First-principles data

r²SCAN run on NaZn4SbAs2 (space group R-3m, No. 166) finished: magnetization M = 0.00 μB per atom
r2SCAN+U run on Ti3F11 (space group C2) finished: magnetization M = 0.07 μB per atom
r2SCAN+U run on LiFeF4 (space group Cm, No. 8) finished: magnetization M = 0.00 μB per atom
r²SCAN run on Li17Sr2 (space group R-3m, No. 166) finished: magnetization M = 0.00 μB per atom
r²SCAN run on Ta3BeB8 (space group Fmm2, No. 42) finished: magnetization M = 0.00 μB per atom
r²SCAN run on YAu8 (space group P-31m, No. 162) finished: magnetization M = 0.00 μB per atom
r²SCAN run on AlSi3C4H (space group P-3m1, No. 164) finished: magnetization M = 0.00 μB per atom
r2SCAN+rVV10 run on SiH3Br (space group Cmc21, No. 36) finished: magnetization M = 0.00 μB per atom
r²SCAN run on B2SO6 (space group C2, No. 5) finished: magnetization M = 0.00 μB per atom
r²SCAN run on BaMn2AsO6 (space group Cm, No. 8) finished: magnetization M = 0.00 μB per atom
r2SCAN+rVV10 run on K2MoBr4F2 (space group I4/mmm) finished: magnetization M = 0.00 μB per atom
r2SCAN+U+rVV10 run on Tl2CoMnCl6 (space group P4/mmm, No. 123) finished: magnetization M = 0.00 μB per atom
PBE0 run on Na2C2O4 (space group P-1, No. 2) finished: magnetization M = 0.00 μB per atom
r2SCAN+U+rVV10 run on VTcBr2Cl4 (space group C2/m, No. 12) finished: magnetization M = 0.00 μB per atom
r2SCAN+U+rVV10 run on CsVCl3 (space group P63/mmc, No. 194) finished: magnetization M = 0.00 μB per atom
r²SCAN run on ScPtP (space group Pnma, No. 62) finished: magnetization M = 0.00 μB per atom